DFT results

r2SCAN gives rutile WO2 [P42/mnm] a bulk modulus of 316 GPa.